Compound	Space group	Case	Functional	Remark	Result
Ca6ZrSe8	Fm-3m, no. 225	neutral interstitial H, 30 atoms per supercell	MVS	doubtful: the moment doesn't fit the electron count, so bands are partly filled on this k-mesh	M_tot per cell 0.555 μ_B; maximum atom-resolved spin moment 0.171 μ_B
SrGe2O5	P-1, no. 2	neutral vacancy on the Ge sublattice (site 3 of 3), 48 atoms per supercell	PBEsol	-	M_tot per cell 2 μ_B; maximum atom-resolved spin moment 0.548 μ_B
Cd5ZnSe5Te	Pmm2	In substituting for Cd (site 5 of 5), 1 in 10	PBEsol	doubtful	M_tot per cell 0.228 μ_B; maximum atom-resolved spin moment 0.045 μ_B
KNaTeBr6	P312, no. 149	neutral Na self-interstitial, 27 atoms per supercell	PBEsol	-	M_tot per cell 1 μ_B; maximum atom-resolved spin moment 0.129 μ_B
CoBiAsO5	P-1, no. 2	Sb replacing Bi, substitution level 1/4	PBEsol	-	M_tot per cell 12 μ_B; maximum atom-resolved spin moment 2.507 μ_B
Sr3Sn2O7	Cmcm, no. 63	Au replacing Sn, substitution level 1/4	HSE06	doubtful	M_tot per cell 0.500 μ_B; maximum atom-resolved spin moment 0.236 μ_B
SiO2	Ibam	V substituting for Si (site 2 of 2), 1 in 12	PBEsol	-	M_tot per cell 1 μ_B; maximum atom-resolved spin moment 0.750 μ_B
wurtzite zinc monosulfide	-	B replacing Zn, substitution level 1/18	HSE06	doubtful	M_tot per cell 1 μ_B
M'-type yttrium orthotantalate	-	Mo replacing Ta, substitution level 1/4	PBEsol	-	M_tot per cell 1 μ_B
Mg2V2O7	P-1	As substituting for O (site 2 of 7), 7.14% As	PBEsol+U	-	M_tot per cell 1 μ_B; maximum atom-resolved spin moment 0.957 μ_B
Cs2Ag2TiS4	P42/mcm	Nb substituting for Ti, 1 in 4	r2SCAN	-	M_tot per cell 1 μ_B; maximum atom-resolved spin moment 0.574 μ_B
LaTaO4	Cmc21	C substituting for O (site 1 of 4), 12.5% C	LDA	-	M_tot per cell 2 μ_B; maximum atom-resolved spin moment 0.468 μ_B
SrWO4 (strontium tungsten oxide)	C2/c, no. 15	Ag replacing W, substitution level 1/4	r2SCAN+D3(BJ)	-	M_tot per cell 3 μ_B; maximum atom-resolved spin moment 0.859 μ_B
chalcopyrite zinc silicon diphosphide	-	Ru replacing Zn, Ru doping level: 6.25%	r2SCAN	-	M_tot per cell 2 μ_B; maximum atom-resolved spin moment 0.864 μ_B
UO2F2 (uranium difluoride dioxide)	R-3m, no. 166	N replacing O, substitution level 1/14	r2SCAN+D3(BJ)	-	M_tot per cell 1 μ_B; maximum atom-resolved spin moment 0.497 μ_B
RbAuI4O12	C2, no. 5	Mo replacing I (site 1 of 2), substitution level 1/8	LDA	-	M_tot per cell 1 μ_B; maximum atom-resolved spin moment 0.359 μ_B
ZnHfN2	I-42d, no. 122	neutral Zn-on-Hf antisite defect, 32 atoms per supercell	BEEF-vdW	-	M_tot per cell 1.997 μ_B; maximum atom-resolved spin moment 0.225 μ_B
BeZn3Te4	P3m1, no. 156	Al replacing Be, substitution level 1/4	HSE06	doubtful	M_tot per cell 0.000 μ_B; maximum atom-resolved spin moment 0.000 μ_B
CsVN2	Fd-3m	neutral V vacancy, 32-atom cell	r2SCAN	-	M_tot per cell 5 μ_B; maximum atom-resolved spin moment 0.443 μ_B
Ca4IrO6	R-3c, no. 167	Sn replacing Ir, substitution level 1/4	optB86b-vdW+U	-	M_tot per cell 3.001 μ_B; maximum atom-resolved spin moment 0.639 μ_B
Al2TeSe	P3m1	Ge substituting for Al (site 2 of 4), 1 in 16	LDA	doubtful: the moment doesn't fit the electron count, so bands are partly filled on this k-mesh	M_tot per cell 0.556 μ_B; maximum atom-resolved spin moment 0.143 μ_B
Cs2MoF5	P4/mmm, no. 123	neutral vacancy on the F sublattice (5-fold site), 32 atoms per supercell	Hartree-Fock	-	M_tot per cell 1 μ_B; maximum atom-resolved spin moment 3.216 μ_B
Sn2GeS2Se4	-	Bi replacing Sn in a sheet, Bi doping level: 7.14%	PBEsol+D3(BJ)	-	M_tot per cell 1 μ_B; maximum atom-resolved spin moment 0.143 μ_B
LiPVO4F	P-1	Mo substituting for V (site 1 of 2), 16.7% Mo	r2SCAN+D3(BJ)-ATM	-	M_tot per cell 13 μ_B